Calculated properties

rhombohedral CdHgZn3S5 (space group No. 160) by r2SCAN-L -> hole mass (harmonic mean over directions) 0.477 m_e